r2SCAN meta-GGA predicts that ZrW5N6 (C2/m) has a density of electronic states g(E) within roughly 0.4 eV on either side of the Fermi level of 0.398 states/eV per atom.

PET-OMat-S (machine-learned potential) gives FeCoB (Ima2) (-0.75% biaxial strain in the (001) plane) an elastic strain energy of 1.367 meV atom⁻¹ and an average in-plane normal stress (+ tensile, − compressive) of -3.310 GPa.